r2SCAN meta-GGA predicts that La12ThAl3N6 [P4/mmm] has a total magnetic moment per atom of 0.00 μB/atom.